amorphous SiO2 with 4.1×10¹⁴ OH/cm², reaction O-H* + SiH3Cl → O-SiH3* + HCl, surface cell area 1.45 nm², p = 10 Pa
functional: transition-state theory on ωB97M-V//r2SCAN+rVV10
remark: r2SCAN+rVV10 missed its lab check on sticking probabilities; one patch of a glass that a learned potential made; the adsorbed and transition states count from slightly different forms of the surface; the reference surface relaxed to a lower form; the slab has a lower form
log10 of the site-normalised net rate (s⁻¹) at 150 °C, parallel reactions not considered: -6.1
log10 of the site-normalised net rate (s⁻¹) at 250 °C, parallel reactions not considered: -4.9
log10 of the site-normalised net rate (s⁻¹) at 350 °C, parallel reactions not considered: -4.0
log10 of the site-normalised net rate (s⁻¹) at 450 °C, parallel reactions not considered: -3.4

amorphous Si3N4 surface with 4.3 NH2 nm⁻² and 4.3 NH nm⁻², reaction [C5H7O2]* + HfCl4 → Cl* + [C5H7O2]HfCl3 at a full inhibitor layer of acetylacetone (enol) (bound by Hacac + NH2* → C5H7O2* + NH3; 3.4 per nm²), surface cell area 1.16 nm², p = 10 Pa
functional: transition-state theory on ωB97M-V//r2SCAN+rVV10
remark: not checked against measurements; its edge-sharing tetrahedra may be unusually reactive; one patch of a glass that a learned potential made; the slab has a lower form; with estimated vibrations
log10 of the site-normalised net rate (s⁻¹) at 150 °C, parallel reactions not considered: -23.5
log10 of the site-normalised net rate (s⁻¹) at 250 °C, parallel reactions not considered: -17.5
log10 of the site-normalised net rate (s⁻¹) at 350 °C, parallel reactions not considered: -14.9